crystal	space group	method	remark	formation energy per atom [eV per atom]	measured
ordered InAs0.25Sb0.5P0.25	Pm, #6	DFT (LDA)	-	-0.12	-
Zn3SeTe2	P3m1, #156	DFT (PBE)	-	-0.53	-
Na8TiSn3O12	C2	r2SCAN+D3(BJ)	doubtful: it includes the strain energy of another functional's geometry	-2.16	-
YScP2O8	I-4m2	SevenNet-0 (machine-learned potential)	-	-2.99	-
rock-salt yttrium monobismuthide	Fm-3m, #225	DFT (PBE)	-	-0.92	formation enthalpy -44 kcal/mol (NaCl type)
ordered Hf0.75Ti0.25Se2	C2/m, #12	r2SCAN+SOC	doubtful: it includes the strain energy of another functional's geometry	-1.46	-
ordered Ge2.5Si1.5C	R3m, #160	MACE-MPA-0 (machine-learned potential)	-	0.41	-
Al6SbP2As3	Cm, #8	DFT (PBEsol)	doubtful: it includes the strain energy of another functional's geometry	-0.42	-
CaPd2As2	I4/mmm, #139	DFT (r2SCAN)	-	-0.81	-
ordered WTaSe0.5S0.5Te3	Pm, #6	DFT (r2SCAN)	doubtful: it includes the strain energy of another functional's geometry	-0.33	-
ordered Ga0.875Al0.125Sb0.125P0.25As0.625	Pm, #6	DFT (r2SCAN)	doubtful: it includes the strain energy of another functional's geometry	-0.44	-
Co3Ru	Pm-3m	AM05	doubtful: it includes the strain energy of another functional's geometry	0.15	-
lithium osmate (LiOsO3)	R-3c, #167	AM05	-	-1.32	-
mercury thioindate (HgIn2S4)	Fd-3m, #227	PET-MAD-S 1.6 (machine-learned potential)	-	-0.67	-
YScTaNbO8	P2, #3	DFT (r2SCAN)	-	-3.49	-
Sn4In3SbSe10	Pm	revPBE	doubtful: it includes the strain energy of another functional's geometry	-0.35	-
CdMgZnO3	P1, #1	MACE-MPA-0 (machine-learned potential)	-	-1.80	-
SnSi2Ge3	Imm2, #44	DFT (PBE)	-	0.06	-
ordered GaP0.75As0.25	Amm2, #38	DFT (r2SCAN)	doubtful: it includes the strain energy of another functional's geometry	-0.50	-
Pt4Ag4Mg3Pb	Pmm2, #25	DFT (PBE)	doubtful: it includes the strain energy of another functional's geometry	-0.17	-
HfTiSi2Ge2	P2	MS2	doubtful: it includes the strain energy of another functional's geometry	-0.45	-
ZrTiNbN3	Imm2, #44	DFT (PBEsol)	-	-1.69	-
CaAlBSnO6	R3, #146	PBE+D3(BJ)	doubtful: it includes the strain energy of another functional's geometry	-2.39	-
ordered BaSn2.5Ge0.5	Amm2, #38	DFT (LDA)	-	-0.52	-